C8H9CuF8N4Sb in P4/nmm, No. 129; r2SCAN+rVV10; Cu 3d orbital occupancy per atom: 9.3; normalized first moment of the occupied Cu 3d projected density of states about the VBM: -2.15 eV; Sb 5s orbital occupancy per atom: 0.6; normalized first moment of the occupied Sb 5s projected density of states about the VBM: -9.91 eV; Sb 5p orbital occupancy per atom: 0.8; normalized first moment of the occupied Sb 5p projected density of states about the VBM: -6.76 eV